DFT results

Task: estimate the DFT-r2SCAN result for an In atom (bonded to 6 O; 2.51 Å from the defect) at interstitial H (charge +1; as a hydroxyl; nearest metals Zn at 2.2 Å, In at 2.5 Å, In at 2.6 Å, In at 2.7 Å and In at 2.9 Å) in amorphous InGaZnO_x (In/Ga/Zn molar ratio 10/1/1) (remark: not checked against measurements; a learned potential made the glass; without the cell's charged background, about 0.2 eV higher per unit of positive charge; with the core hole its sign may differ).
Answer: initial-state ΔBE(In 1s) vs. the In mean in the defect-free film -0.16 eV and ΔE$_{B}$(In 1s, initial state) with respect to the same site in the defect-free cell 0.13 eV

Task: estimate the DFT-r2SCAN result for an In atom (bonded to 5 O; 2.83 Å from the defect) at interstitial H (charge -1; as H on metal; nearest metals Zn at 1.7 Å, Zn at 1.7 Å, In at 2.8 Å, Ga at 3.0 Å and Zn at 3.4 Å) in amorphous InGaZnO_x (In/Ga/Zn molar ratio 1/1/4) (remark: not checked against measurements; a learned potential made the glass; usually not the lowest form at this charge; without the cell's charged background, about 0.2 eV higher per unit of positive charge; with the core hole its sign may differ).
Answer: initial-state ΔBE(In 1s) vs. the In mean in the defect-free film -0.06 eV and ΔE$_{B}$(In 1s, initial state) with respect to the same site in the defect-free cell -0.06 eV

Q: What does DFT-r2SCAN give for an In atom (bonded to 5 O; to 6 O without the defect; 2.54 Å from the defect) at an O vacancy (charge 0; the missing O was bonded to 3 In and 1 Ga; nearest metals Ga at 1.7 Å, In at 2.0 Å, In at 2.5 Å, In at 2.7 Å and In at 3.2 Å) in indium gallium oxide (amorphous, 1 In per 1 Ga) (remark: not checked against measurements; a learned potential made the glass; it may ionize in a larger cell; with the core hole its sign may differ)?
A: The initial-state ΔBE(In 1s) vs. the In mean in the defect-free film is -0.11 eV and the ΔE$_{B}$(In 1s, initial state) with respect to the same site in the defect-free cell is 0.17 eV.

Q: What does DFT-r2SCAN give for an In atom (bonded to 6 O; to 5 O without the defect; 3.74 Å from the defect) at interstitial H (charge -1; as H on metal; nearest metals Zn at 1.6 Å, In at 1.9 Å, Zn at 2.9 Å, In at 3.1 Å and Ga at 3.2 Å) in InGaZnO$_{4}$ (amorphous, quench rate = 270 K/ps) (remark: not checked against measurements; a learned potential made the glass; usually not the lowest form at this charge; without the cell's charged background, about 0.2 eV higher per unit of positive charge; with the core hole its sign may differ)?
A: The initial-state ΔBE(In 1s) vs. the In mean in the defect-free film is -0.10 eV and the ΔE$_{B}$(In 1s, initial state) with respect to the same site in the defect-free cell is -0.25 eV.

Q: What does DFT-r2SCAN give for an In atom (bonded to 5 O; 3.85 Å from the defect) at an O vacancy (charge 0; the missing O was bonded to 3 In; nearest metals In at 1.5 Å, In at 2.0 Å, In at 2.3 Å, In at 3.4 Å and In at 3.6 Å) in In$_{2}$O$_{3}$ in the amorphous state (remark: not checked against measurements; a learned potential made the glass; it may ionize in a larger cell; with the core hole its sign may differ)?
A: The initial-state ΔBE(In 1s) vs. the In mean in the defect-free film is 0.06 eV and the ΔE$_{B}$(In 1s, initial state) with respect to the same site in the defect-free cell is 0.05 eV.

Q: What does DFT-r2SCAN give for an In atom (bonded to 6 O; 3.68 Å from the defect) at interstitial H (charge -1; as a hydroxyl; nearest metals In at 2.4 Å, In at 2.5 Å, In at 2.9 Å, Ga at 2.9 Å and Ga at 3.3 Å) in amorphous InGaZnO_x (In/Ga/Zn molar ratio 3/1/1) (remark: not checked against measurements; a learned potential made the glass; metals trap two of the electrons, and in HSE06 such forms are almost never as stable as charge +1; without the cell's charged background, about 0.2 eV higher per unit of positive charge; with the core hole its sign may differ)?
A: The initial-state ΔBE(In 1s) vs. the In mean in the defect-free film is -0.59 eV and the ΔE$_{B}$(In 1s, initial state) with respect to the same site in the defect-free cell is -0.05 eV.

Task: estimate the DFT-r2SCAN result for an In atom (bonded to 6 O; 3.54 Å from the defect) at interstitial H (charge +1; as a hydroxyl; nearest metals Zn at 2.4 Å, In at 2.5 Å, In at 2.6 Å, In at 2.7 Å and In at 2.7 Å) in amorphous InGaZnO_x (In/Ga/Zn molar ratio 4/1/1) (remark: not checked against measurements; a learned potential made the glass; without the cell's charged background, about 0.2 eV higher per unit of positive charge; with the core hole its sign may differ).
Answer: initial-state ΔBE(In 1s) vs. the In mean in the defect-free film -0.80 eV and ΔE$_{B}$(In 1s, initial state) with respect to the same site in the defect-free cell 0.00 eV

Q: What does DFT-r2SCAN give for an In atom (bonded to 5 O and 1 H; to 5 O without the defect; 2.03 Å from the defect) at interstitial H (charge -1; as H on metal; nearest metals In at 1.9 Å, In at 2.0 Å, In at 2.8 Å, In at 3.1 Å and In at 3.4 Å) in amorphous InGaZnO_x (In/Ga/Zn molar ratio 2/2/1) (remark: not checked against measurements; a learned potential made the glass; usually not the lowest form at this charge; without the cell's charged background, about 0.2 eV higher per unit of positive charge; with the core hole its sign may differ)?
A: The initial-state ΔBE(In 1s) vs. the In mean in the defect-free film is -0.10 eV and the ΔE$_{B}$(In 1s, initial state) with respect to the same site in the defect-free cell is -0.06 eV.

Q: What does DFT-r2SCAN give for an In atom (neighbours O at 2.11, 2.21, 2.22, 2.23 and 2.30 Å; H at 1.87 Å; nearest metal Zn at 3.08 Å; 1.87 Å from the defect) at interstitial H (charge -1; as H on metal; nearest metals In at 1.9 Å, In at 1.9 Å, Zn at 2.8 Å, Zn at 2.9 Å and In at 3.1 Å) in indium zinc oxide (amorphous, 5 In per 1 Zn) (remark: not checked against measurements; a learned potential made the glass; usually not the lowest form at this charge; includes a lasting rearrangement of the glass; without the cell's charged background, about 0.2 eV higher per unit of positive charge; with the core hole its sign may differ)?
A: The initial-state ΔBE(In 1s) vs. the In mean in the defect-free film is 0.23 eV and the ΔE$_{B}$(In 1s, initial state) with respect to the same site in the defect-free cell is 0.39 eV.

Q: What does DFT-r2SCAN give for an In atom (bonded to 6 O; to 5 O without the defect; 3.01 Å from the defect) at interstitial H (charge +1; as a hydroxyl; nearest metals In at 2.6 Å, Zn at 2.6 Å, In at 2.7 Å, In at 2.9 Å and In at 3.0 Å) in amorphous In-Zn oxide (In:Zn = 1:1) (remark: not checked against measurements; a learned potential made the glass; includes a lasting rearrangement of the glass; without the cell's charged background, about 0.2 eV higher per unit of positive charge; with the core hole its sign may differ)?
A: The initial-state ΔBE(In 1s) vs. the In mean in the defect-free film is 0.22 eV and the ΔE$_{B}$(In 1s, initial state) with respect to the same site in the defect-free cell is -0.04 eV.

Task: estimate the DFT-r2SCAN result for an In atom (bonded to 5 O; 2.03 Å from the defect) at an O vacancy (charge +2; the missing O was bonded to 3 In and 1 Zn; nearest metals In at 2.0 Å, In at 2.2 Å, In at 2.6 Å, Zn at 2.8 Å and Zn at 2.9 Å) in indium zinc oxide (amorphous, 1 In per 3 Zn) (remark: not checked against measurements; a learned potential made the glass; includes a lasting rearrangement of the glass; without the cell's charged background, about 0.2 eV higher per unit of positive charge; with the core hole its sign may differ).
Answer: initial-state ΔBE(In 1s) vs. the In mean in the defect-free film 0.29 eV and ΔE$_{B}$(In 1s, initial state) with respect to the same site in the defect-free cell 0.12 eV

Q: What does DFT-r2SCAN give for an In atom (neighbours O at 2.10, 2.16, 2.16, 2.27 and 2.36 Å; H at 1.84 Å; nearest metal Ga at 2.85 Å; 1.84 Å from the defect) at an O vacancy holding two H (charge 0; as two H on metals; the missing O was bonded to 3 In and 1 Zn; nearest metals Zn at 2.1 Å, In at 2.2 Å, In at 2.3 Å, In at 2.5 Å and Zn at 3.1 Å) in amorphous In-Ga-Zn oxide (In:Ga:Zn = 4:2:3) (remark: not checked against measurements; a learned potential made the glass; with the core hole its sign may differ)?
A: The initial-state ΔBE(In 1s) vs. the In mean in the defect-free film is 0.29 eV and the ΔE$_{B}$(In 1s, initial state) with respect to the same site in the defect-free cell is 0.60 eV.

Task: estimate the DFT-r2SCAN result for an In atom (neighbours O at 2.06, 2.07, 2.17 and 2.29 Å; H at 1.77 Å; nearest metal Ga at 3.07 Å; 1.77 Å from the defect) at an O vacancy holding two H (charge 0; as two H on metals; the missing O was bonded to 3 In; nearest metals In at 2.1 Å, In at 2.1 Å, In at 2.1 Å, Ga at 3.2 Å and Zn at 3.7 Å) in amorphous InGaZnO_x (In/Ga/Zn molar ratio 1/2/1) (remark: not checked against measurements; a learned potential made the glass; with the core hole its sign may differ).
Answer: initial-state ΔBE(In 1s) vs. the In mean in the defect-free film 0.28 eV and ΔE$_{B}$(In 1s, initial state) with respect to the same site in the defect-free cell 0.35 eV

Q: What does DFT-r2SCAN give for an In atom (bonded to 6 O; to 5 O without the defect; 2.98 Å from the defect) at an O vacancy (charge +2; the missing O was bonded to 2 In and 2 Ga; nearest metals In at 2.2 Å, In at 2.5 Å, Ga at 2.5 Å, Ga at 2.6 Å and In at 3.0 Å) in amorphous InGaZnO_x (In/Ga/Zn molar ratio 2/1/1) (remark: not checked against measurements; a learned potential made the glass; includes a lasting rearrangement of the glass; without the cell's charged background, about 0.2 eV higher per unit of positive charge; with the core hole its sign may differ)?
A: The initial-state ΔBE(In 1s) vs. the In mean in the defect-free film is -0.37 eV and the ΔE$_{B}$(In 1s, initial state) with respect to the same site in the defect-free cell is -0.43 eV.

Task: estimate the DFT-r2SCAN result for an In atom (bonded to 5 O; 3.52 Å from the defect) at an O vacancy (charge 0; the missing O was bonded to 2 In and 1 Ga; nearest metals Ga at 1.6 Å, In at 2.0 Å, In at 2.2 Å, Ga at 3.0 Å and In at 3.5 Å) in amorphous In-Ga oxide (In:Ga = 3:1) (remark: not checked against measurements; a learned potential made the glass; with the core hole its sign may differ).
Answer: initial-state ΔBE(In 1s) vs. the In mean in the defect-free film 0.36 eV and ΔE$_{B}$(In 1s, initial state) with respect to the same site in the defect-free cell 0.00 eV

Q: What does DFT-r2SCAN give for an In atom (bonded to 5 O; 2.04 Å from the defect) at an O vacancy holding one H (charge -1; as H on metal; the missing O was bonded to 1 In and 3 Zn; nearest metals Zn at 1.6 Å, Zn at 1.8 Å, In at 2.0 Å, Zn at 2.2 Å and Zn at 3.1 Å) in amorphous In-Ga-Zn oxide (In:Ga:Zn = 5:1:6) (remark: not checked against measurements; a learned potential made the glass; it may ionize in a larger cell; metals trap two of the electrons, and in HSE06 such forms are almost never as stable as charge +1; without the cell's charged background, about 0.2 eV higher per unit of positive charge; with the core hole its sign may differ)?
A: The initial-state ΔBE(In 1s) vs. the In mean in the defect-free film is 0.32 eV and the ΔE$_{B}$(In 1s, initial state) with respect to the same site in the defect-free cell is 0.11 eV.

Task: estimate the DFT-r2SCAN result for an In atom (bonded to 6 O; 3.05 Å from the defect) at interstitial H (charge -1; as H on metal; nearest metals Zn at 1.7 Å, In at 2.0 Å, Zn at 3.0 Å, In at 3.0 Å and Zn at 3.5 Å) in amorphous In-Ga-Zn oxide (In:Ga:Zn = 2:1:3) (remark: not checked against measurements; a learned potential made the glass; usually not the lowest form at this charge; without the cell's charged background, about 0.2 eV higher per unit of positive charge; with the core hole its sign may differ).
Answer: initial-state ΔBE(In 1s) vs. the In mean in the defect-free film -0.20 eV and ΔE$_{B}$(In 1s, initial state) with respect to the same site in the defect-free cell 0.04 eV

Task: estimate the DFT-r2SCAN result for an In atom (bonded to 6 O; 3.80 Å from the defect) at an O vacancy (charge 0; the missing O was bonded to 2 Ga and 1 Zn; nearest metals Ga at 1.3 Å, Ga at 1.3 Å, Zn at 3.0 Å, Zn at 3.0 Å and Zn at 3.5 Å) in amorphous InGaZnO_x (In/Ga/Zn molar ratio 1/3/6) (remark: not checked against measurements; a learned potential made the glass; includes a lasting rearrangement of the glass; with the core hole its sign may differ).
Answer: initial-state ΔBE(In 1s) vs. the In mean in the defect-free film -0.12 eV and ΔE$_{B}$(In 1s, initial state) with respect to the same site in the defect-free cell -0.07 eV

Q: What does DFT-r2SCAN give for an In atom (neighbours O at 2.05, 2.06, 2.09, 2.21 and 2.31 Å; nearest metal Zn at 3.14 Å) in amorphous InGaZnO_x (In/Ga/Zn molar ratio 3/1/2) (defect-free quenched configuration #5) (remark: not checked against measurements; a learned potential made the glass)?
A: The initial-state ΔBE(In 1s) vs. the In mean in the defect-free film is -0.15 eV.

Task: estimate the DFT-r2SCAN result for an In atom (bonded to 5 O; to 6 O without the defect; 2.45 Å from the defect) at an O vacancy (charge 0; the missing O was bonded to 2 In and 2 Zn; nearest metals Zn at 1.8 Å, In at 1.9 Å, Zn at 2.2 Å, In at 2.5 Å and In at 2.9 Å) in amorphous InGaZnO_x (In/Ga/Zn molar ratio 2/1/2) (remark: not checked against measurements; a learned potential made the glass; it may ionize in a larger cell; with the core hole its sign may differ).
Answer: initial-state ΔBE(In 1s) vs. the In mean in the defect-free film 0.20 eV and ΔE$_{B}$(In 1s, initial state) with respect to the same site in the defect-free cell 0.49 eV

Q: What does DFT-r2SCAN give for an In atom (bonded to 5 O; 3.41 Å from the defect) at interstitial H (charge +1; as a hydroxyl; nearest metals Zn at 2.5 Å, Zn at 2.6 Å, Zn at 2.6 Å, Zn at 2.9 Å and Zn at 3.0 Å) in amorphous InGaZnO_x (In/Ga/Zn molar ratio 1/1/2) (remark: not checked against measurements; a learned potential made the glass; includes a lasting rearrangement of the glass; without the cell's charged background, about 0.2 eV higher per unit of positive charge; with the core hole its sign may differ)?
A: The initial-state ΔBE(In 1s) vs. the In mean in the defect-free film is 0.29 eV and the ΔE$_{B}$(In 1s, initial state) with respect to the same site in the defect-free cell is 0.15 eV.